Nb2LiCsS6 [R32] | r²SCAN (remark: doubtful: it includes the strain energy of another functional's geometry) | enthalpy of formation -1.00 eV atom⁻¹
InAlPBi [Pmm2] | MACE-MPA-0 (machine-learned potential) (remark: doubtful: it relaxed to a cell whose proportions differ from the given one's by over 8%) | enthalpy of formation -0.11 eV atom⁻¹
CuRh4Fe5 [P4/m] | MACE-MPA-0 (machine-learned potential) | enthalpy of formation 0.01 eV atom⁻¹
NaLiS2 [P3m1] | r²SCAN | enthalpy of formation -1.02 eV atom⁻¹
AgCo [Pm-3m] | GGA-PBE | enthalpy of formation 0.55 eV atom⁻¹
Ga3As2Sb [I-4m2] | AM05 | enthalpy of formation -0.24 eV atom⁻¹
Ga2TeSe [P3m1] | DFT-LDA | enthalpy of formation -0.40 eV atom⁻¹
La2MnSn4 [Cmmm] | GGA-PBE | enthalpy of formation -0.33 eV atom⁻¹